{"formula": "barium thorium oxide Ba₂ThO₄", "sg": "#55", "case": "(101) surface plane", "xc": "DFT-r2SCAN", "surface formation energy [J/m2]": 0.8}
{"formula": "intermetallic La₄Pb₂Bi (112) surface", "sg": "#122", "xc": "r²SCAN+rVV10", "surface formation energy [J/m2]": 1.0}
{"formula": "yttrium indium oxide Y₃InO", "sg": "#221", "case": "(110) surface plane", "xc": "DFT-r2SCAN", "surface formation energy [J/m2]": 1.2}
{"formula": "intermetallic Hf₆Pd₇Al₁₆ (100) surface", "sg": "#225", "xc": "DFT-r2SCAN", "surface formation energy [J/m2]": 1.8}